DFT results

According to HSE06+D3, a sheet of TiS2 in P63mc (2 layers) (remark: doubtful) has an ionization energy of 6.2 eV.